Computed values

We ran HSE06 ΔSCF on r²SCAN+rVV10 geometries on a surface Ga atom (bonded to 2 As, and to 2 O of the adsorbate; 0.6 Å below the adsorbate-free surface's top heavy atom) beside reacted O3 (split into O2 (on As and Ga) and O (on Ga)) on bare GaAs(110) (coverage 0.74 per nm²) (remark: its lab check passed, but had no case like this; other products may be lower) and found that its Ga 2p3/2 BE shift from the substrate signal is 0.60 eV.
We ran LAK + Boltzmann transport with a constant mean free path on bcc barium (cell and coordinates from the r²SCAN meta-GGA) (remark: the same calculation in r2SCAN missed its lab check; the structure isn't fully relaxed) and found that its ordinary Hall effect (OHE) coefficient at 295 K (weak field, negative for electrons) is 5.74 ×10⁻¹⁰ m³/C.
When the gas-phase reaction Y(NEtMe)3 → Y(NEtMe)2 + NEtMe is calculated with a collision-limit estimate on ωB97M(2)//PBE0-D3(BJ) (remark: not checked against measurements), the upper-limit estimate of log10(k∞ / s⁻¹) at T = 200 °C is -17.0, the upper-limit estimate of log10(k∞ / s⁻¹) at T = 300 °C is -10.4 and the upper-limit estimate of log10(k∞ / s⁻¹) at T = 400 °C is -5.8.
We ran ωB97M-V//r²SCAN+rVV10 on atomic Br adsorbed on fluorinated monoclinic HfO2(-111), with 18.3 F per nm² (0.76 adsorbates per nm²) (remark: not checked against measurements; the surface is metastable, as it has a lower form; a bond of the surface opens) and found that its E_slab+ads − E_slab − E_ads,free is -0.31 eV and its adsorption energy relative to ½ Br₂ is 0.71 eV.
When the etch step (*O)2SiF2 + HF(g) + H2O(g) → (*O)SiF3 + *OH + H2O(g) (HF breaking the Si-O back bond, with H2O as the proton's relay; once the site has reacted with 1 HF) on low-cristobalite SiO₂(101) with 4.9 F per nm² (1.63 nm² surface cell) is calculated with r²SCAN+rVV10, the ZPVE correction to the activation barrier from the adsorbed state is -0.01 eV, the ΔZPE‡ (separated reactants → TS) is 0.16 eV, the zero-point correction to the joint adsorption energy of both molecules before they react is 0.17 eV and the reaction ZPE change, ΔZPE_rxn (separated products minus separated reactants) is 0.10 eV.
We ran DFT-r2SCAN on Pᵢ diffusion in rutile germanium dioxide [P4₂/mnm] (path: the lowest for long-range travel, charge +3) (remark: not checked against measurements) and found that its diffusion barrier at -1.5% volume change under isotropic (hydrostatic) strain is 2.940 eV, its diffusion barrier at +1.5% volume change under isotropic (hydrostatic) strain is 2.968 eV, its migration energy at -2% biaxial strain in the (001) plane is 2.845 eV, its migration energy at +2% biaxial strain in the (001) plane is 3.057 eV, its activation energy for migration in the most favorable orientation, uniaxially stressed along [100] to -1% strain is 2.907 eV and its activation energy for migration in the most favorable orientation, uniaxially stressed along [100] to +1% strain is 2.938 eV.
When Cl on O's site in amorphous In-Ga-Zn oxide (In:Ga:Zn = 1:1:2) (at an O site originally bonded to Zn at 1.97 Å, In at 2.12 Å, In at 2.17 Å, In at 2.30 Å, Fermi level at the conduction band minimum, against ½Cl2 and ½O2) is calculated with DFT-HSE06 (remark: a learned potential made the glass; not checked against measurements; one site in one model; includes a lasting rearrangement of the glass), the formation energy in charge state +1 is 2.08 eV and the formation energy in charge state -1 is 2.10 eV.
We ran HSE06 ΔSCF on r²SCAN geometries on a hydroxyl's O at interstitial H (charge -1; with two electrons trapped on metals) in indium gallium oxide (amorphous, 2 In per 1 Ga) (remark: a learned potential made the glass; without the cell's charged background, about 0.2 eV higher per unit of positive charge; some sites may ionize in a larger cell; some sites aren't minima in HSE06; some sites include a lasting rearrangement of the glass; most sites are probably less stable than at charge +1) and found that its O 1s ⟨ΔEb⟩ over 8 sites (zero at the mean O binding energy of the film without defects) is 1.16 eV, its O 1s core-level binding energy shift relative to the O average in the defect-free film (minimum over 8 sites) is 0.15 eV and its XPS binding-energy shift of O 1s from the oxygen average in the defect-free film (highest value among 8 sites) is 2.10 eV.
When a Zn atom (bonded to 4 O at 1.92 to 2.07 Å; 2.4 Å from the defect's centre; 6.1 Å into the amorphous InGaZnO4 from the interface) at an O vacancy with added H (charge +3; 6.3 Å into the amorphous InGaZnO4 from the interface) in a stack of a-SiO₂ on a-InGaZnO₄ is calculated with PBEsol ΔSCF on HSE06 geometries (remark: atoms' shifts narrowly missed their lab check; one small model of the interface; includes a wider rearrangement of the stack; atoms move off their sites; the passivant doesn't stay bonded at the defect), the Zn 2p BE shift vs. the same atom without the defect is 0.98 eV, the Zn 2p core-level shift in the initial-state approximation, with respect to the same atom in the absence of the defect is 1.09 eV and the final-state component of the Zn 2p CLS vs. the same atom in the defect-free cell is -0.11 eV.
We ran harmonic transition-state theory on rev-vdW-DF2 on splitting off of C from adsorbed CHCHCHC, leaving adsorbed CHCHCH, on Si-terminated tetragonal WSi₂(112) (remark: this method missed its lab check on barriers; the surface itself rearranges; the barrier may be too low, as DFT didn't follow the whole path; a much lower path may exist) and found that its log10(kf/s⁻¹) at 200 °C is -4.5, its log10(kf/s⁻¹) at 300 °C is -1.4, its log10(kf/s⁻¹) at 400 °C is 0.8 and its log10 of the reverse rate constant in s⁻¹ at 300 °C, per site at unit coverages is 6.0.
When a neutral Hf vacancy in HfN [Fm-3m] is calculated with RPBE on r²SCAN geometries (remark: not checked against measurements), the defect formation energy with the Hf chemical potential set to bulk Hf is 1.14 eV.
When ZrCp(NMe2)3 adsorbed on hydroxylated anatase TiO2(001), with 4.7 terminal OH per nm² (undissociated, 0.78 molecules/nm²) is calculated with rev-vdW-DF2//r²SCAN+rVV10 (remark: not checked against measurements; the real surface's reconstruction is left out; at best metastable, as a reacted form is lower in r2SCAN+rVV10), the E_slab+ads − E_slab − E_ads,free is -0.80 eV.
When an isolated neutral Ge–I atom pair (most stable electronic state found, E = 0 for the dissociated atoms) is calculated with scalar-relativistic CCSD(T) (remark: not checked against measurements), the pair interaction energy at an interatomic distance of 0.8 Å is 501.3 eV, the pair interaction energy at an interatomic distance of 0.9 Å is 306.6 eV, the pair interaction energy at an interatomic distance of 1 Å is 192.1 eV, the pair interaction energy at an interatomic distance of 1.1 Å is 124.1 eV, the pair interaction energy at an interatomic distance of 1.2 Å is 82.01 eV and the pair interaction energy at an interatomic distance of 1.3 Å is 54.78 eV.
We ran DFT-PBEsol on the band of the O-H stretch of OH bonded to three Zn (3 modes per cell) at the reacting site before the step O-H* + MoO2Cl2 → O-MoO2Cl* + HCl on hydroxylated wurtzite ZnO(0001), with 5.6 bridging OH per nm² (1.1 nm² cell) (remark: not checked against measurements; the slab has an unscreened polarization field) and found that its out-of-plane IR intensity per cell is 4.8 km/mol.
When the reaction Al(N(CH3)2)(iPr-amd)* → Al(iPr-amd)* + N(CH3)2* on Al-terminated θ-CuAl2(001) (iPr-amd: N,N'-diisopropylacetamidinate) is calculated with optB88-vdW//rev-vdW-DF2 (remark: this method puts whole depositions too far uphill), the energy of reaction with all species adsorbed separately is 0.54 eV.
When a Ga atom (bonded to 4 O; 3.37 Å from the defect) at an O vacancy (charge 0; the missing O was bonded to 2 In and 2 Ga; nearest metals Ga at 1.5 Å, In at 1.9 Å, In at 2.3 Å, Ga at 2.5 Å and Ga at 3.4 Å) in indium gallium oxide (amorphous, 1 In per 2 Ga) is calculated with DFT-r2SCAN (remark: such values missed their lab check; a learned potential made the glass), the ⁷¹Ga quadrupolar coupling constant C_Q is -15.5 MHz and the EFG tensor asymmetry is 0.19.
We ran ωB97M-V/SMD//B3LYP-D4 on Si–N bond cleavage by aqueous NH₂O⁻ in the silicon nitride cluster model Si(NH₂)₂F-NHSiH₃ (3 additional explicit water molecules, 1 M etchant, associative pathway, not the lowest path found) (remark: this method missed its lab check; ωB97M-V's Si-N barriers are far below those from measured etch rates) and found that its Δ‡G at 25 °C (greatest increase from the reactants or any preceding local minimum) is 67.0 kJ/mol.
We ran ωB97M-V/SMD//B3LYP-D4 with 12 explicit outer waters and a learned potential's vibrations on the aqueous conversion of [BiF4(H2O)]⁻ (square pyramidal, singlet) to [BiF4(H2O)3]⁻ (capped trigonal prismatic, singlet) (balanced with H2O(l)) (remark: not checked against measurements; unsure by about 10 kJ/mol) and found that its standard free energy change ΔG° at 25 °C is 11.0 kJ/mol.
We ran r²SCAN on r²SCAN+rVV10 geometries on an S atom (in CH3S; bonded to C, and to 3 W of the surface) of reacted MeSH (split into CH3S (on W) and H (on W)) on bare (110)-oriented tungsten surface (adsorbate coverage of 0.88 per nm²) (remark: other products may be lower) and found that its atoms-in-molecules (AIM) charge on S in the ground state is -0.69 e, its S Bader charge (core-hole state, incl. hole charge) is -0.59 e and its gain in QTAIM electron population of the adsorbate due to the core hole (exaggerates the charge transfer) is 0.78.
When adsorbed cyclo[C(CH₂CH₃)(SiI₃)CHCHCHCH] on the Ru/Si-terminated CsCl-type RuSi(110) surface is calculated with detailed balance with unit sticking on optB88-vdW//rev-vdW-DF2 (remark: the same calculation in rev-vdW-DF2 missed its lab check on binding energies), the lg(k_des/s⁻¹) at T = 200 °C is 3.4, the lg(k_des/s⁻¹) at T = 300 °C is 6.0 and the lg(k_des/s⁻¹) at T = 400 °C is 7.7.
When B migration by the interstitial mechanism in TiSi2 [Fddd] (with a the shortest axis and c the longest, in the fastest direction, along [010], under 1 bar each of B2H6 and H2, as if the solution stayed dilute and no compound formed) is calculated with r²SCAN+rVV10 + harmonic transition-state theory on rescaled r²SCAN geometries and vibrations (remark: not checked against measurements; beyond the dilute limit, so only a formal value), the log10 P (permeability in atoms/m/s, T = 100 °C) is -1.3, the log10 P (permeability in atoms/m/s, T = 400 °C) is 11.8 and the log10 P (permeability in atoms/m/s, T = 800 °C) is 18.0.
When Mn-substituted polar orthorhombic ZrO₂ with Mn on 9.38% of cation sites and 4.69% of the O sites vacant to compensate it (mechanically free, single Zr₂₉Mn₃O₆₁ SQS, monodomain, long axis as 1, polarization as 3, sign of P taken from the fluorite reference) is calculated with r²SCAN+rVV10 (remark: not checked against measurements; a more distorted form of the stress-free polar phase is lower), the C11 is 305 GPa, the C22 is 361 GPa, the C33 is 348 GPa, the C23 is 123 GPa, the C13 is 96 GPa and the C12 is 127 GPa.
We ran HSE06 on r²SCAN geometries on an In atom (bonded to 5 O at 2.00 to 2.50 Å) in amorphous In₂O₃ (a-In₂O₃) (melt-quench model no. 1, without defects) (remark: such values missed their lab check, which had only other elements; a learned potential made the glass) and found that its ¹¹⁵In quadrupolar coupling constant C_Q is -413 MHz.
We ran B2GP-PLYP-D3(BJ)//ωB97X-D3(BJ) on the gas-phase dissociation Si(nPr)Cl3 → SiCl3 + nPr (remark: not checked against measurements) and found that its dissociation energy at 0 K is 3.83 eV.